Calculated properties

r²SCAN run on SnPb2S3(010) surface [#71], t_film = 8.8 Å (remark: doubtful: it includes the strain energy of another functional's geometry) finished: surface energy = 0.28 J/m²
GGA-PBE run on cobalt(II) telluride (CoTe) [#194], (10-10) surface, t_film = 6.7 Å finished: density of states within about 0.2 eV of the Fermi level = 0.960 states/eV per atom
PET-OMat-S (machine-learned potential) run on TaWSi2C4 [#156], neutral interstitial copper atom (Cu_{i}), pure-element reservoirs, 32-atom supercell finished: formation energy = 1.75 eV
AM05 run on Hf2Zr2NbN5 [#160] finished: density of states within about 0.4 eV of the Fermi level = 0.339 states/eV per atom